DFT results

When near-interfacial V_O in an amorphous Al2O3/SiO2 bilayer, both layers amorphous (d_int = 1.7 Å (in a-SiO2, from interface #1)) is calculated with r²SCAN (remark: one site in one model; the same calculation in HSE06 missed its lab check), the Et − Ev (+2/0), a-Al2O3 is 1.80 eV.